Crystal	Symmetry	Case	Functional	Result	experimental value
Ba2ZnGe2O7	P-421m	-	DFT-HSE06	calculated E$_{g}$ 5.06 eV	-
TiScN$_{2}$	P4/mmm	-	DFT-r2SCAN	lowest principal value of ρ$_{e}$-ph at 300 K from r2SCAN with any correction for spin-orbit interaction 14.29 uOhm cm	-
Th$_{5}$GeAs$_{4}$	Immm	(010) facet	DFT-r2SCAN	surface formation energy 0.89 J/m2	-
Ta$_{2}$O$_{5}$	Pmmn	gap: HSE06, wavelength: 589, thickness: 500	an independent-particle absorption spectrum (r2SCAN, shifted to HSE06's gap)	calculated energy of the absorption threshold above the fundamental gap 0.95 eV; optical constant n at 589 nm 2.13; 589 nm birefringence 0.284	Ta2O5 (phase not stated): refractive index = 2.27 (at 488 nm)
MgIn5S8	F-43m	-	DFT-r2SCAN	spin polarization of the current (negative for minority spin) 0.00 %; ħω_p (minimum over directions) 2.81 eV; maximum plasma frequency over all directions 2.81 eV; resistivity–mean free path product 37.5 10⁻¹⁶ Ω m²; ρλ along the best axis 37.5 10⁻¹⁶ Ω m²; resistivity scaling figure of merit ρ$_{0}$ × λ (worst axis) 37.5 10⁻¹⁶ Ω m²	-
Al$_{2}$ScGe	I4/mmm	-	DFT-r2SCAN	calculated E$_{g}$ 0.00 eV	-
Fe$_{3}$MgHo$_{2}$	R$\bar{3}$m	-	DFT-r2SCAN	shear modulus G 36 GPa; Young's modulus 92 GPa	-
Sr3Hf2O7	Ccce	-	PBE0	enthalpy of formation -3.35 eV/atom	-